{"compound": "Ba7Ir(BO3)6", "space_group": "R-3", "method": "r2SCAN", "sizes of spin moments (with spin-orbit coupling, Ir) [μB]": 0.27, "net spin moment (with spin-orbit coupling) [μB per formula unit]": 0.58}
{"compound": "monoclinic Cs2K2IrO6", "space_group": "C2/m, no. 12", "method": "r2SCAN", "sizes of spin moments (with spin-orbit coupling, Ir) [μB]": 0.22}
{"compound": "monoclinic Sr2CaPuO6", "space_group": "P21/c, no. 14", "method": "r2SCAN", "sizes of spin moments (with spin-orbit coupling, Pu) [μB]": 0.02, "net spin moment (with spin-orbit coupling) [μB per formula unit]": 0.01}
{"compound": "monoclinic Sr2Ca2IrO6", "space_group": "C2, no. 5", "method": "r2SCAN", "sizes of spin moments (with spin-orbit coupling, Ir) [μB]": 0.12, "net spin moment (with spin-orbit coupling) [μB per formula unit]": 0.17}
{"compound": "orthorhombic CrNi5Pt2", "space_group": "Pbam, no. 55", "method": "r2SCAN", "sizes of spin moments (with spin-orbit coupling, Cr) [μB]": 2.79, "sizes of spin moments (with spin-orbit coupling, Pt) [μB]": 0.23, "net spin moment (with spin-orbit coupling) [μB per formula unit]": 3.82}
{"compound": "AcIrF7", "space_group": "P21", "method": "r2SCAN", "sizes of spin moments (with spin-orbit coupling, Ir) [μB]": 0.23, "net spin moment (with spin-orbit coupling) [μB per formula unit]": 0.46}
{"compound": "Cs3IrF7", "space_group": "P4/mbm", "method": "r2SCAN", "sizes of spin moments (with spin-orbit coupling, Ir) [μB]": 0.10, "net spin moment (with spin-orbit coupling) [μB per formula unit]": 0.21}
{"compound": "Ba2IrO4", "space_group": "I4/mmm", "method": "r2SCAN", "sizes of spin moments (with spin-orbit coupling, Ir) [μB]": 0.21}
{"compound": "monoclinic Sr2HfIrO6", "space_group": "C2/m, no. 12", "method": "r2SCAN", "sizes of spin moments (with spin-orbit coupling, Ir) [μB]": 0.04, "net spin moment (with spin-orbit coupling) [μB per formula unit]": 0.08}
{"compound": "RbFeIO6", "space_group": "P312", "method": "r2SCAN", "sizes of spin moments (with spin-orbit coupling, Fe) [μB]": 1.67, "net spin moment (with spin-orbit coupling) [μB per formula unit]": 2.00}
{"compound": "monoclinic Ca2RuIrO6", "space_group": "C2/m, no. 12", "method": "r2SCAN", "sizes of spin moments (with spin-orbit coupling, Ir) [μB]": 0.28}
{"compound": "triclinic HgCrF6", "space_group": "P-1, no. 2", "method": "r²SCAN+U", "sizes of spin moments (with spin-orbit coupling, Cr) [μB]": 1.63, "net spin moment (with spin-orbit coupling) [μB per formula unit]": 2.00}
{"compound": "rhombohedral Ba2YbTaO6", "space_group": "R-3, no. 148", "method": "r2SCAN", "sizes of spin moments (with spin-orbit coupling, Yb) [μB]": 0.86, "net spin moment (with spin-orbit coupling) [μB per formula unit]": 0.91}
{"compound": "monoclinic LiAgIrF6", "space_group": "C2/c, no. 15", "method": "r2SCAN", "sizes of spin moments (with spin-orbit coupling, Ir) [μB]": 0.03, "net spin moment (with spin-orbit coupling) [μB per formula unit]": 0.08}
{"compound": "monoclinic Na2MgIrO4", "space_group": "P2/m, no. 10", "method": "r2SCAN", "sizes of spin moments (with spin-orbit coupling, Ir) [μB]": 0.08, "net spin moment (with spin-orbit coupling) [μB per formula unit]": 0.20}
{"compound": "monoclinic Rb3IrF7", "space_group": "Cm, no. 8", "method": "r2SCAN", "sizes of spin moments (with spin-orbit coupling, Ir) [μB]": 0.08, "net spin moment (with spin-orbit coupling) [μB per formula unit]": 0.16}